Simulation summary

tantalum(III) nitride (space group No. 187), cleavage through a sheet of Cr on Ta sites in the (10-10) plane, WC-type structure, 2.95 Cr per nm² or 1 per 4 primitive cells of the plane, neutral cell, cut between atomic planes 1.70 Å apart, with N outermost on one side and Ta on the other, with Cr in the crystal before cleaving by r2SCAN (remark: r2SCAN probably overstates the clean faces' magnetism) => q_Bader(Cr) 1.03 e, d_min(Cr-N) 2.178 Å, local magnetic moment on Cr 1.96 μB, expansion perpendicular to the sheet -0.03 Å